Computed values

r²SCAN on r²SCAN+rVV10 geometries gives a surface Co atom (bonded to 9 Co, and to 2 C and Ru of the adsorbate; level with the adsorbate-free surface's top heavy atom) beside the adsorbed product of the step Ru(dmbd)(CO)3 → Ru(dmbd)(CO)2* + CO* (dmbd = 2,3-dimethylbutadiene) on bare Co(0001) surface (coverage 1.19 per nm²) (remark: the product may have lower forms) a ground-state partial charge on Co from Bader analysis of 0.13 e, a Co Bader charge (core-hole state, incl. hole charge) of 0.02 e, a ground-state μ_spin(Co) of 1.64 μ_B and a site-resolved Co spin moment after core-hole creation of 0.36 μ_B.

r²SCAN on r²SCAN+rVV10 geometries gives a surface Co atom (bonded to H and 7 Si; 0.6 Å below the adsorbate-free surface's top heavy atom) beside reacted H2Se (split into HSe (on Co and Si) and H (on Co)) on clean CoSi2(111) surface with Si–Co–Si trilayer termination (coverage 0.91 per nm²) (remark: other products may be lower) a ground-state partial charge on Co from Bader analysis of -0.95 e and a Co Bader charge (core-hole state, incl. hole charge) of -0.70 e.